DFT results

1. amorphous InGaZnO4, Ga atom (bonded to 5 O; 3.75 Å from the defect) at an O vacancy (charge +2; the missing O was bonded to 1 In, 1 Ga and 1 Zn; nearest metals In at 1.7 Å, Zn at 2.1 Å, Zn at 3.0 Å, Ga at 3.1 Å and Ga at 3.4 Å): HSE06 on r2SCAN geometries (remark: such values missed their lab check; a learned potential made the glass; includes a lasting rearrangement of the glass) ⁷¹Ga quadrupole coupling constant (C_Q) -25.7 MHz